Simulation summary

gas-phase reaction SiCl3F → SiCl2F + Cl by CCSD(T)//PBE0-D3(BJ) => enthalpy change for the reaction at 298 K 465.7 kJ/mol